Simulation summary

Calculations on RbSbF6 (R-3) (+2.4% biaxial strain in the (10-10) plane, other dimensions held) with GW (G0W0@PBEsol) yield a computed minimum direct band gap of 9.498 eV.
With GGA-PBE, we obtain for HfZr3O8 (Cmmm) a computed minimum direct band gap of 3.511 eV.